NiPtO4 (No. 12), -2% biaxial strain in the (100) plane
functional: PBE+D3(BJ)
longest distance from O to its first shell of neighbours: 2.011 Å
strain normal to the (100) plane: 1.829 %

HfNbTi2O8 (Pmmm), -2.4% biaxial strain in the (001) plane
functional: r2SCAN
longest distance from O to its first shell of neighbours: 2.053 Å
strain normal to the (001) plane: 1.069 %

ordered Ge0.25Si0.75O2 (No. 5), -1.2% uniaxial strain along [010]
functional: PBEsol
longest distance from O to its first shell of neighbours: 1.743 Å
mean transverse strain: 0.025 %

VHfO4 (No. 14), +1.6% uniaxial strain along [010]
functional: PBEsol
longest distance from O to its first shell of neighbours: 2.096 Å
mean transverse strain: -0.644 %

As4SeO (No. 7), at 4 GPa
functional: rev-vdW-DF2
longest distance from O to its first shell of neighbours: 1.735 Å
change in volume: -8.199 %

BaSiO3 (barium metasilicate) (No. 38), -2% biaxial strain in the (001) plane
functional: PBEsol
longest distance from O to its first shell of neighbours: 1.742 Å
strain normal to the (001) plane: 1.427 %

Ta2Sc5LuO14 (No. 5), +3.6% biaxial strain in the (001) plane
functional: PBEsol
longest distance from O to its first shell of neighbours: 2.383 Å
strain normal to the (001) plane: -2.360 %

CdPbS2O6 (No. 6), +1.5% biaxial strain in the (001) plane
functional: PBEsol
longest distance from O to its first shell of neighbours: 1.557 Å
strain normal to the (001) plane: -1.064 %

ScTaO4 (scandium tantalate) (No. 36), -0.8% biaxial strain in the (100) plane
functional: PBE
longest distance from O to its first shell of neighbours: 2.211 Å
strain normal to the (100) plane: 0.507 %

ordered K0.5Rb1.5NiO2 (No. 38)
functional: PBE
longest distance from O to its first shell of neighbours: 1.702 Å

ordered SrHf0.5Ti0.5O3 (No. 38), +1.5% biaxial strain in the (001) plane
functional: r2SCAN
longest distance from O to its first shell of neighbours: 2.098 Å
strain normal to the (001) plane: -1.040 %

Hf2InLiO6 (No. 25)
functional: PBEsol
longest distance from O to its first shell of neighbours: 2.302 Å

LaYNb2O8 (C2), +1.5% biaxial strain in the (010) plane
functional: PBEsol
longest distance from O to its first shell of neighbours: 1.934 Å
strain normal to the (010) plane: -1.183 %

PtMg2O4 (No. 74), -1.5% uniaxial strain along [001]
functional: LDA
longest distance from O to its first shell of neighbours: 2.082 Å
mean transverse strain: 0.534 %

YNbO4 (P21), at 1.5 GPa
functional: PBEsol
longest distance from O to its first shell of neighbours: 2.378 Å
change in volume: -1.089 %

ZnSnO3 (zinc metastannate) (No. 12), -1% uniaxial strain along [010]
functional: PBEsol
longest distance from O to its first shell of neighbours: 2.187 Å
mean transverse strain: 0.329 %